Within r²SCAN, Br migration by the interstitial mechanism in IrSi [Pnma] (at rest Br takes a site of Si and pushes that atom out, at the highest saddle for diffusion within the (001) plane, Br next to 3 Ir and 3 Si, host Si displaced off the lattice sites) is found to have a shortest Br-Ir distance of 2.29 Å, a shortest Br-Si distance of 2.54 Å, a distance of Br from the nearest ideal Ir site (an occupied one) of 1.68 Å, a distance of Br from the nearest vacated Si site of 1.9 Å and a length of Br's hop of 1.70 Å.